First-principles data

[PW6B95-D3(BJ)//ωB97X-D3(BJ)] encounter complex for gas-phase conversion of RhCl(PF3)2 and Si2H6 into RhH(PF3)2 and SiH3SiH2Cl by ligand exchange, singlet state (remark: not checked against measurements): H_rel (298 K, separated reactants as zero) = -97.1 kJ mol⁻¹
[LC-ωPBE-D3(BJ)/SMD//B3LYP-D4] the aqueous cleavage of the Hf-O bond of Hf(OH)2F-OHf(OH)3 (a cluster model of HfO2) by H2O2 (keeping its O-O bond), 3 further explicit waters, etchant at 1 mol/L, a path on which the metal first binds the new group (remark: this method missed its lab check; includes the metal's uptake of water; the metal may hold too few waters; forms with a further bridge, which can be much lower, were left out): Gibbs free energy of the reactant complex relative to the separated reactants at 25 °C = -56.7 kJ mol⁻¹, relative free energy ΔG of IM1 at 25 °C (bond still intact, new ligand other than water at the metal centre, separated reactants taken as zero) = -77.8 kJ mol⁻¹, Gibbs energy of the 2nd intermediate with respect to the infinitely separated reactants at 25 °C (bond retained, new group other than water coordinated to the metal) = -115.1 kJ mol⁻¹, ΔG(separated reactants → TS3) at 25 °C with 2 H transfers in TS3 = -62.6 kJ mol⁻¹, free energy of intermediate 3 with respect to the isolated reactants at 25 °C (bond not yet cleaved, metal bearing a new group other than water) = -60.7 kJ mol⁻¹, Gibbs energy of the fourth intermediate relative to the separated reactants (with the bond whole and a new group other than water on the metal, 25 °C) = -58.3 kJ/mol
[r2SCAN+rVV10] Ce-doped polar orthorhombic HfO2 (Pca2₁) with Ce on 6.25% of cation sites, stress-free, one SQS (Hf30Ce2O64), homogeneous switching, polar layers become spacers and spacers become polar (remark: this method missed its lab check; another path to the same state is lower; real films switch at far lower fields): homogeneous-switching coercive field from the path's steepest slope, forward = 16.3 MV/cm, ideal coercive field from the steepest point of the switching energy profile, backward = 16.2 MV/cm
[r2SCAN on r2SCAN+rVV10 geometries] adsorbate-free W(110), C atom (in C8H23N4Ti; bonded to 3 H and N; one of 6 alike) of reacted Ti(NMe2)4 (split into C8H23N4Ti (on W) and H (on W)), coverage 0.88 × 10¹⁴ cm⁻² (remark: other products may be lower; the hole is probably overscreened in this small cell; a charge-transfer final state, so the main line may lie higher): Bader charge of C with the core hole (hole charge included) = -0.77 e, screening electrons gained by the adsorbate with the core hole (Bader count, which overstates charge transfer) = 0.80
[r2SCAN ΔSCF on r2SCAN+rVV10 geometries] Ir(111), with a quarter layer of O in fcc hollows (2×2), Cl atom (bonded to Ir of the surface; accepting an H bond from O) of reacted SiHCl3 (split into Cl2Si (on Ir and O), H (on O) and Cl (on Ir)), coverage 0.98 per nm² (remark: its lab check passed, but had no case like this; other products may be lower): E_B(Cl 2p3/2) (E_F = 0, calibrated to one experimental line) = 197.29 eV
[DFT-PBEsol] a 4-atom Cu cluster on bare tetragonal W2N(001), of the β-Mo2N type, lowest form found, unreacted with the surface (remark: the same calculation in r2SCAN+rVV10 missed its lab check; the surface is metastable, as it has a lower form): island binding energy per atom with respect to well-separated adatoms (> 0 if bound) = 0.00 eV, adatom detachment energy (one atom, final state an isolated adatom) = 0.21 eV, formation energy per metal atom (reference: bulk metal) = 0.16 eV, energy released per atom on forming the adsorbed cluster from free gas-phase atoms (positive if exothermic) = 3.91 eV, reaction energy for dissociation into adsorbed fragments of 2 and 2 atoms = 1.33 eV
[PBE0-D3(BJ)//ωB97X-D3(BJ)] dissociative (e,2e) reaction of gas-phase RuCl3 leading to neutral RuCl2 and the Cl⁺ ion (remark: not checked against measurements): thermochemical onset at 0 K = 15.41 eV
[rev-vdW-DF2] surface decomposition of SiHCl3* to SiHCl2* + Cl* on the Si termination of NbSi2(10-12) (remark: not checked against measurements): energy change of the surface reaction, each species adsorbed on its own = -1.12 eV
[LAK on r2SCAN geometries] amorphous form of InGaZnO4, Zn atom (bonded to 4 O; 2.87 Å from the defect) at interstitial H (charge -1; as H on metal; nearest metals Ga at 1.6 Å, Zn at 2.9 Å, Ga at 3.2 Å, In at 3.2 Å and Ga at 3.3 Å) (remark: such values missed their lab check; a learned potential made the glass; usually not the lowest form at this charge): electric quadrupole interaction constant C_Q(⁶⁷Zn) = 14.1 MHz
[r2SCAN+rVV10] one Li atom on substrate-free monolayer 1H-WS2 with a W-centred vacancy including three of its first-shell S atoms (cut from the top face), adsorbed from below: q_Bader(Li) = 0.91 e, Hirshfeld atomic spin moment, Li = 0.02 μB, total magnetisation = 1 μB, minimum Li–S distance = 2.43 Å, minimum Li–W distance = 3.14 Å
[DFT (r2SCAN)] Al at the Σ11 (113)[1-10] symmetric tilt grain boundary in fcc Rh, one solute atom per 0.84 nm² (remark: not checked against measurements): free surface segregation energy E_seg (bulk Rh substitutional reference, most stable site on either fracture surface, exothermic negative) = -0.22 eV
[PBE0-D3(BJ)] gas-phase reaction BiCl2(hmds) → BiCl2 + hmds, hmds: bis(trimethylsilyl)amido: interatomic distance from bismuth to the nitrogen atom of the leaving ligand in the reactant = 2.106 Å, summed Wiberg-Mayer bond order to the departing ligand = 0.89, relaxed force constant of the breaking bond = 251 N/m, Σq_Bader over the atoms of the leaving ligand, reactant state = -0.44 e, vertical electronic dissociation energy (unrelaxed fragments) = 299 kJ mol⁻¹
[HISS] 4H-SiC (P63mc), vacancy of C next to a vacancy of Si, on the quasi-cubic site of C and the quasi-cubic site of Si, net spin 1 μB at charge -1 and 0 μB at charge -2, in a metastable form at charge -2 (remark: such values missed their lab check): relaxation energy in charge state -1, from the equilibrium geometry of charge state -2 = 0.43 eV, Huang–Rhys factor S for relaxation in charge state -1 from the geometry of charge state -2 = 5.9, effective phonon energy at charge -1, -1/-2 configuration coordinate = 66 meV, relaxation energy in charge state -2, from the equilibrium geometry of charge state -1 = 0.44 eV, Huang–Rhys factor S for relaxation in charge state -2 from the geometry of charge state -1 = 5.9, effective phonon energy at charge -2, -1/-2 configuration coordinate = 69 meV
[r2SCAN+rVV10] a shorted capacitor of polar (Pca21) Hf0.5Zr0.5O2 (001) between Mo(001) electrodes, 8 cation planes thick, ordered alloy, bcc Mo strained to fit the film, abrupt single-domain model, polarization counted from cubic fluorite, planes counted from the interface that the polarization points away from (remark: not checked against measurements; the electrode is strained by up to 5.6%): average Bader charge of the cations in cation plane 7 = 2.67 e, average Bader charge of the cations in cation plane 8 = 2.27 e
[r2SCAN+rVV10] AlH3(NMe3) adsorbed on hydroxylated α-Al2O3(0001), with 15.3 bridging OH per nm², coverage 0.73 per nm², intact: adsorption-induced deformation energy of the surface = 0.31 eV, adsorbate strain energy (distortion/interaction analysis) = 0.52 eV, interaction energy of the deformed adsorbate and surface = -1.99 eV, nonlocal correlation contribution to the adsorption energy (dispersion) = -0.31 eV
[transition-state theory on r2SCAN+rVV10] amorphous SiO2 with 4.1 OH per nm², MoO2Cl2 adsorbed on a full inhibitor layer of aniline (bound by aniline + OH* → C6H6N* + H2O; 3.4 per nm²), 1.45 nm² cell (remark: not checked against measurements; one patch of a glass that a learned potential made; the slab has a lower form; with estimated vibrations): Arrhenius activation energy for molecular desorption (400 °C) = 0.44 eV, log10 of the pre-exponential factor for molecular desorption in s⁻¹ at 400 °C = 16.4, log10(k_des/s⁻¹) for molecular desorption at 250 °C = 12.1, log10(k_des/s⁻¹) for molecular desorption at 400 °C = 13.1